An O atom (bonded to 3 Ta of the surface) of reacted OH (split into O (on Ta) and H (on Ta)) on clean Ta(110) surface (surface coverage 0.81 nm⁻²) was studied in RPBE ΔSCF on r2SCAN+rVV10 geometries (remark: not checked against measurements; other products may be lower), where its O 1s BE shift from O with 2 bonded H neighbors in H2O vapor (WF of the adsorbate-free surface added) equals -4.68 eV.